With r2SCAN ΔSCF on r2SCAN+rVV10 geometries, we obtain for a surface Hf atom (bonded to 6 O, and to N of the adsorbate; 0.8 Å below the adsorbate-free surface's top heavy atom; one of 2 alike) beside intact adsorbed Ta(NMe2)5 on clean monoclinic HfO2(-111) surface (coverage 0.76 per nm²) (remark: its lab check passed, but had no case like this; partly dissociated, with a bond stretched by over 18%; less sure for a transition metal in a compound) a Hf 4f7/2 chemical shift referenced to the substrate's own Hf 4f7/2 line of -0.12 eV, an initial-state contribution to the Hf 4f7/2 core-level shift relative to the substrate peak of -0.08 eV and a final-state component of the Hf 4f7/2 CLS (referenced to the substrate line) of -0.04 eV.